{"compound": "SiC (silicon carbide)", "space_group": "No. 44", "system": "neutral C on the Si site (C_Si), biaxially strained by +2.25% in the (110) plane, cell of 32 atoms", "method": "GGA-PBE", "mean radial shift ⟨Δr⟩ of the defect's first neighbours (negative if inward) [Å]": -0.214, "greatest distance moved by any host atom [Å]": 0.217}
{"compound": "GaAlO3", "space_group": "No. 155", "system": "neutral Ga on the Al site (Ga_Al), supercell of 40 atoms", "method": "GGA-PBE", "mean radial shift ⟨Δr⟩ of the defect's first neighbours (negative if inward) [Å]": 0.055, "greatest distance moved by any host atom [Å]": 0.071}